DFT results

Compound  Space group  Case  Functional  Theoretical VBM–CBM gap [eV]
Ni3B2  P4/mbm  external pressure of 6 GPa  revTPSS  0.00
F (fluorine)  Fmmm  external pressure of 6 GPa  TASK  3.43
GeH3F2NOS  P-1  external pressure of 0.5 GPa  B1WC  6.85
AuIF6  Fm-3m  -  HSE06 hybrid DFT  1.61